Simulation summary

Compound, Space group, System, Theory, Ionisation potential from a semi-local functional [eV], EA (semi-local DFT) [eV]
Ir₂WO₆(110) surface, #33, against: water, r²SCAN, 5.29, 4.99
Tl₂TiO₅(101) surface, #62, against: water, r²SCAN, 6.78, 5.81